RhY3C4 in No. 71 | DFT (r2SCAN) | σ_abs/V for a small spherical nanoparticle in water at λ = 400–700 nm 14 μm²/μm³ | σ_abs/V for a small spherical nanoparticle in water at λ = 700–1350 nm 8.1 μm²/μm³
ZnIn2GaSn2 in Ibam | DFT (r2SCAN) | σ_abs/V for a small spherical nanoparticle in water at λ = 400–700 nm 6.0 μm²/μm³ | σ_abs/V for a small spherical nanoparticle in water at λ = 700–1350 nm 2.5 μm²/μm³
CuY3S in No. 62 | DFT (r2SCAN) | σ_abs/V for a small spherical nanoparticle in water at λ = 400–700 nm 26 μm²/μm³ | σ_abs/V for a small spherical nanoparticle in water at λ = 700–1350 nm 6.7 μm²/μm³
Ta3C2 in No. 164 | DFT (r2SCAN) | σ_abs/V for a small spherical nanoparticle in water at λ = 400–700 nm 13 μm²/μm³ | σ_abs/V for a small spherical nanoparticle in water at λ = 700–1350 nm 4.6 μm²/μm³
GaInMg3 in No. 11 | DFT (r2SCAN) | σ_abs/V for a small spherical nanoparticle in water at λ = 400–700 nm 5.2 μm²/μm³ | σ_abs/V for a small spherical nanoparticle in water at λ = 700–1350 nm 1.6 μm²/μm³
IrMn4Ta in No. 216 | DFT (r2SCAN) | σ_abs/V for a small spherical nanoparticle in water at λ = 400–700 nm 10 μm²/μm³ | σ_abs/V for a small spherical nanoparticle in water at λ = 700–1350 nm 2.7 μm²/μm³
Co7Mg4P6 in No. 229 | DFT (r2SCAN) | σ_abs/V for a small spherical nanoparticle in water at λ = 400–700 nm 14 μm²/μm³ | σ_abs/V for a small spherical nanoparticle in water at λ = 700–1350 nm 3.4 μm²/μm³
LaAs2P3 in No. 11 | DFT (r2SCAN) | σ_abs/V for a small spherical nanoparticle in water at λ = 400–700 nm 6.8 μm²/μm³ | σ_abs/V for a small spherical nanoparticle in water at λ = 700–1350 nm 1.2 μm²/μm³
GaZnTm in No. 194 | DFT (r2SCAN) | σ_abs/V for a small spherical nanoparticle in water at λ = 400–700 nm 20 μm²/μm³ | σ_abs/V for a small spherical nanoparticle in water at λ = 700–1350 nm 6.0 μm²/μm³
Ga7Ni5Y in No. 44 | DFT (r2SCAN) | σ_abs/V for a small spherical nanoparticle in water at λ = 400–700 nm 14 μm²/μm³ | σ_abs/V for a small spherical nanoparticle in water at λ = 700–1350 nm 5.2 μm²/μm³
Ga2Ni2ScLa in No. 164 | DFT (r2SCAN) | σ_abs/V for a small spherical nanoparticle in water at λ = 400–700 nm 20 μm²/μm³ | σ_abs/V for a small spherical nanoparticle in water at λ = 700–1350 nm 6.3 μm²/μm³
EuFeOSe in P4/nmm | DFT (r2SCAN) | σ_abs/V for a small spherical nanoparticle in water at λ = 400–700 nm 12 μm²/μm³ | σ_abs/V for a small spherical nanoparticle in water at λ = 700–1350 nm 4.2 μm²/μm³